DFT results

Zn5Al2 (space group P4/mbm) by r2SCAN -> electrons per atom (filled shells, Zn 3d) 10, band centre from the Fermi level (filled shells, Zn 3d) -7.94 eV, electrons per atom (filled shells, Al 3p) 3.1, band centre from the Fermi level (filled shells, Al 3p) -4.31 eV
Fr2TaOCl5 (space group I4mm) by r2SCAN -> r2SCAN gap without the coupling 3.12 eV
Ti3Mn3SiAs2 (space group P-62m) by r2SCAN -> mean Bader basin volume (Ti) 10.9 Å³, mean Bader basin volume (Mn) 12.9 Å³, mean Bader basin volume (Si) 17.7 Å³, mean Bader basin volume (As) 21.6 Å³
Ra3(AsO4)2 (space group R-3m) by r2SCAN -> mean Bader charge (Ra) 1.69 e, mean Bader charge (As) 2.77 e, mean Bader charge (O) -1.32 e
Cu2SnTe3 (space group Fdd2) by r²SCAN+rVV10 -> field gradient Vzz (Sn) -8.71 ×10²¹ V/m², field gradient's asymmetry (Sn) 0.73
zinc bichromate (space group P21) by r2SCAN -> mean Bader charge (Zn) 1.45 e, mean Bader charge (Cr) 2.21 e, mean Bader charge (O) -0.84 e
Hg11Ga4As4Br16 (space group C2/m) by r²SCAN+rVV10 -> energy above hull 0.0 meV/atom, cohesive energy 2.20 eV/atom, density 6.05 g/cm³, formation energy with spin-orbit coupling -0.594 eV/atom
V6CrSi (space group Pm-3) by r2SCAN -> permittivity at 633 nm (ε1) -3.8, permittivity at 633 nm (ε2) 30